First-principles data

Within SevenNet-0 (machine-learned potential), ordered Si0.75Ge0.25O2 (P3m1, #156) (remark: doubtful: the cell and its end members may not have kept one structure) is found to have a mixing enthalpy with respect to P63/mmc SiO2 and P63/mmc GeO2 of 9.253 meV per atom.
Within PBE, SiGeO4 (P63mc) (remark: doubtful: the cell and its end members may not have kept one structure) is found to have a mixing enthalpy with respect to P63/mmc SiO2 and P63/mmc GeO2 of 5.622 meV per atom.